Calculated properties

An O atom (bonded to 2 Ga and 1 Zn; 2.57 Å from the defect) at an O vacancy with two H 2.7 and 4.2 Å away (charge +2; as one H on metal and a hydroxyl; the missing O was bonded to 3 Ga; the metals nearest to the vacant site are Ga at 2.0 Å, Ga at 2.1 Å, Ga at 2.4 Å, Ga at 2.8 Å and Ga at 3.4 Å) in non-crystalline Ga-Zn oxide of metal composition Ga:Zn = 5:1 was studied in r²SCAN (remark: such values missed their lab check; a learned potential made the glass), where its C_Q(¹⁷O) equals -5.33 MHz and its EFG asymmetry parameter η equals 0.84. An O atom (bonded to 4 In; 2.99 Å from the defect) at an O vacancy (charge +2; the missing O was bonded to 2 In and 1 Ga; nearest metals Ga at 1.9 Å, In at 2.5 Å, In at 2.8 Å, In at 3.2 Å and In at 3.6 Å) in non-crystalline In-Ga oxide of metal composition In:Ga = 2:1 was studied in r²SCAN (remark: such values missed their lab check; a learned potential made the glass; includes a lasting rearrangement of the glass), where its C_Q(¹⁷O) equals -1.64 MHz and its EFG asymmetry parameter η equals 0.72. Within r²SCAN with semicore states, an O atom (bonded to 2 Ga and 1 Zn at 1.84 to 1.93 Å) in amorphous Ga-Zn oxide (Ga:Zn = 1:2) (defect-free, quenched sample 6) (remark: such values missed their lab check; a learned potential made the glass) is found to have a C_Q(¹⁷O) of 5.78 MHz. An O atom (bonded to 2 In and 1 Ga at 1.85 to 2.15 Å) in a-InGaZnO (In:Ga:Zn = 2:1:3) (melt-quench model no. 3, without defects) was studied in LAK on r²SCAN geometries (remark: such values missed their lab check; a learned potential made the glass), where its C_Q(¹⁷O) equals 3.82 MHz.